Calculated properties

TaAlSi in Fdd2
functional: DFT (r2SCAN)
ρ: 8.51 g cm⁻³
decomposition energy (negative if stable): 69 meV/atom
E_coh: 5.78 eV atom⁻¹
total DOS at the Fermi energy: 0.29 per eV per atom

Ti4Be2ZnB4 in Cmmm
functional: isotropic Eliashberg theory in r2SCAN
isotropic Eliashberg T_c (r2SCAN): 0.0 K

ScInO3 in R3c
functional: r2SCANh
enthalpy of formation: -2.83 eV atom⁻¹

(S2)(AsCl3) in P-1
functional: rev-vdW-DF2
net magnetic moment μ: 0.00 Bohr magnetons per atom

Ti3Rh5B2 in P4/mbm
functional: DFT (r2SCAN)
ρ: 8.80 g cm⁻³
E_coh: 6.12 eV atom⁻¹
total DOS at the Fermi energy: 0.523 per eV per atom

SnBi3Sb6 in R3m
functional: optB88-vdW
ρ: 7.37 g cm⁻³
decomposition energy (negative if stable): 17 meV/atom
total DOS at the Fermi energy: 0.34 per eV per atom

Li4MgHf15N20 in P4/m
functional: DFT (r2SCAN)
enthalpy of formation: -1.81 eV atom⁻¹

Mg3BN in P-3m1
functional: DFT-PBEsol
bulk modulus: 70 GPa